| compound | space group | theory | remark | result |
|---|---|---|---|---|
| LiAgPuCl6 | P-31c | r²SCAN+rVV10 | - | magnetization 0.21 T |
| Gd3Pt | #62 | r2SCAN | - | mean atomic volume 28.9 Å3/atom |
| K2PuS4U | #10 | r²SCAN+rVV10 | - | occupation n_5f per Pu atom 5.3; centre of gravity of the occupied Pu 5f states with respect to the Fermi energy -1.15 eV; occupation n_3p per S atom 4.7; centre of gravity of the occupied S 3p states with respect to the Fermi energy -3.72 eV |
| MgS8V4 | #2 | r²SCAN shifted to the HSE06 gap | - | theoretical absorption edge offset above Eg 0.14 eV; photon energy at which the direct absorption coefficient reaches 10 μm⁻¹ 1.60 eV; optical absorption coefficient for vertical transitions at a wavelength of 589 nm 34 per μm; ideal solar cell efficiency η (thickness L = 0.5 μm, direct absorption) 27.0 % |
| GaSr4Zn3 | #25 | r2SCAN | - | relative change in magnetic moment per unit volumetric strain, (dM/M)/(dV/V) -1.59; bulk modulus 28.1 GPa |
| Ag2BaS3SeSi | #1 | HSE06 | - | theoretical Eg (direct) 2.07 eV; theoretical Eg^SOC 1.79 eV |
| AcCa2O6Ru | #7 | r2SCAN | - | theoretical band gap Eg 1.57 eV |
| TlRhF6 | C2/m | r²SCAN+rVV10 | - | in-plane me* 0.97 m0; electron effective mass for density of states calculations 1.6 m0; NC (300 K) 5.3e+19 cm⁻³; energy distance from the lowest conduction band to the next 1.48 eV; hole eff. mass 11 m0; in-plane hole effective mass 7.7 m0 |
| CaSnB | P-6m2 | r2SCAN | - | average net Bader charge per Ca atom 1.34 e; average net Bader charge per Sn atom -0.30 e; average net Bader charge per B atom -1.04 e |
| MnO6RhSr2 | #87 | r²SCAN+U | - | lightness (L*) 59; CIELAB a* 5; colour coordinate b* 3; chroma (C*ab) 6 |
| ordered LiBr0.75Cl0.25 | #31 | r2SCAN | - | ⟨V_Bader⟩(Li) 3.8 Å³; ⟨V_Bader⟩(Br) 45.1 Å³; ⟨V_Bader⟩(Cl) 38.9 Å³ |
| Cu2K2S4Th | #12 | r2SCAN | - | hole eff. mass (b direction) 0.49 m0; effective mass of holes in the a direction 4.5 m0 |
| La2AgSe | Cmcm | r²SCAN+rVV10 | - | maximum ρλ over the transport axes 76.2 ×10⁻¹⁶ Ω m² |
| B6Ti3V2 | #65 | r2SCAN | - | Im ε_inter at ħω = 3 eV 18; Im ε_inter at ħω = 5 eV 9.9 |
| CuO9P3 | #19 | r²SCAN shifted to the HSE06 gap | - | theoretical absorption edge offset above Eg 0.02 eV; photon energy at which the direct absorption coefficient reaches 10 μm⁻¹ 2.63 eV; optical absorption coefficient for vertical transitions at a wavelength of 589 nm 0.00 per μm; ideal solar cell efficiency η (thickness L = 0.5 μm, direct absorption) 12.7 % |
| Bi2CoO6Ti | #146 | r²SCAN+U | - | ab-plane hole mass 2.9 m0 |
| Ba4Sn5Ge2 | P2/m | r2SCAN | - | zz component of the Ge electric-field-gradient tensor in its principal axis system -6.64 ×10²¹ V/m²; quadrupole asymmetry parameter for germanium 0.07; absolute value of the nuclear quadrupole coupling constant of germanium 31.5 MHz; highest ν_NQR(Ge) 5.24 MHz |
| Cs3ErS6Y2 | #12 | HSE06 | 4f levels left out | theoretical band gap Eg 3.04 eV |
| Mg4Rh5Sn | #123 | r2SCAN | - | plasma energy ħω_p 5.27 eV; Fermi velocity vF (rms) 7.16 ×10⁵ m/s; ρλ 13.1 ×10⁻¹⁶ Ω m²; minimum plasma frequency 3.94 eV; maximum plasma energy ħω_p 5.82 eV; ρ × λ (best axis) 10.5 ×10⁻¹⁶ Ω m² |
| C2La2Mo | #136 | r2SCAN | - | ⟨ε2^inter⟩ (800–2500 nm) 31 |
| Co4Ir3Ni | #12 | r2SCAN | metallic, and in good metals electrons carry most of the heat | bulk-to-shear modulus ratio 2.35; longitudinal wave speed cL 5.05 km/s; transverse wave speed cT 2.63 km/s; Debye-averaged speed of sound 2.94 km/s; ΘD 378 K; κL,min 1.1 W/(m K) |
| WNiIr | Imm2 | r2SCAN | - | NN W–Ir separation 2.64 Å; NN W–Ni separation 2.65 Å |
| Cu8SrZn4 | #139 | r2SCAN | - | mean atomic volume 14.2 Å3/atom |
| Br6GaNa2Sc | #146 | r²SCAN+rVV10 | - | E(VB) − E(VB−1) 1.05 eV |